Compound, Symmetry, Case, Functional, Remark, Result
c-N4Zr3, -, copper interstitial (Cu_i), r2SCAN, may include the filling of a band, interstitial copper binding energy -5.33 eV
BaLa8CoSi6O26, P3, interstitial Cu, r2SCAN+U, with the framework broken, interstitial copper binding energy -2.16 eV
beta-O2Pt, -, copper interstitial (Cu_i), r2SCAN, may include the filling of a band, interstitial copper binding energy -2.88 eV
PtSi64, "R-3m, no. 166", copper interstitial (Cu_i), r2SCAN, may include the filling of a band, interstitial copper binding energy -1.22 eV
Gd2O5Zr, "Cmcm, no. 63", copper interstitial (Cu_i), r2SCAN, -, interstitial copper binding energy -2.76 eV; V(host + one Cu atom) − V(host) 1.9 Å3; M_tot(host cell + one Cu atom) − M_tot(host cell) 1 μB
Ge2Nb3, "P4/mbm, no. 127", copper interstitial (Cu_i), PBEsol, -, interstitial copper binding energy -1.39 eV; V(host + one Cu atom) − V(host) 11.4 Å3; M_tot(host cell + one Cu atom) − M_tot(host cell) 0.00 μB
AuGe2Sr2, "C2/m, no. 12", copper interstitial (Cu_i), r2SCAN, -, interstitial copper binding energy -0.95 eV; V(host + one Cu atom) − V(host) 19.2 Å3; M_tot(host cell + one Cu atom) − M_tot(host cell) 0.00 μB
LiO2Ta, "P6_3/mmc, no. 194", copper interstitial (Cu_i), r2SCAN, may include the filling of a band, interstitial copper binding energy -6.95 eV
LuAM (Al2Lu4O9), -, copper interstitial (Cu_i), r2SCAN, -, interstitial copper binding energy -3.15 eV; V(host + one Cu atom) − V(host) 7.8 Å3; M_tot(host cell + one Cu atom) − M_tot(host cell) 1 μB
Bi4InPd15, "P4/mmm, no. 123", copper interstitial (Cu_i), r2SCAN, with the framework broken, interstitial copper binding energy -0.78 eV
Cd3Se4TeZn2, "Imm2, no. 44", copper interstitial (Cu_i), r2SCAN, may include the filling of a band, interstitial copper binding energy -1.99 eV
CdMgSe4Zn2, "I-42m, no. 121", copper interstitial (Cu_i), r2SCAN+rVV10, may include the filling of a band, interstitial copper binding energy -2.45 eV